Simulation summary

* clean Mo(110), reaction Mo(CO)6 → Mo(CO)5* + CO* at a full inhibitor layer of hexafluoroacetylacetone (enol) (bound by Hhfac → C5HO2F6* + ½ H2; 2.6 per nm²), 1.54 nm² periodic slab model: r²SCAN+rVV10 (remark: the inhibitors move aside, over an unknown barrier) shorter reacting Mo-C distance at the transition state 1.98 Å, larger reactive Mo-C separation at the transition state 2.93 Å, saddle-point distance dTS between the reacting Mo atoms 2.77 Å